Computed values

Formula & Space group & Case & Theory & Solute local moment [Bohr magnetons] & Defect-induced change in total magnetic moment [Bohr magnetons] \\
\hline
fcc Au & - & Ru-vacancy pair (Ru$_{Au}$–v$_{Au}$), in the lowest-energy configuration along its migration path & PBEsol & 0.0 & 0.0 \\
Ni & Fm-3m & Mn on Ni's site & PBEsol & 2.8 & 2.2 \\